Computed values

r2SCAN+rVV10 run on 4-atom Bi cluster adsorbed on H-passivated Si(100)-2×1, one H bonded to every dimer atom, lowest form found, unreacted with the surface (remark: this method missed its lab check) finished: binding energy per atom relative to free atoms (positive = bound) = 2.08 eV, energy required to break up into separate 2- and 2-atom clusters on the surface = 3.21 eV